Calculated properties

1. H_i near the interface between amorphous Al2O3 and β-Ga2O3(-201), 4.3 Å into the β-Ga2O3 from interface 1, bonded to 1 O at charge +1, bonded to 2 Ga at charge -1: TASK (remark: one site in one model; shallow levels aren't counted) stable charge state q for E_F at valence-band maximum of β-Ga2O3 1 e, stable defect charge with Fermi energy at the conduction band bottom of β-Ga2O3 -1 e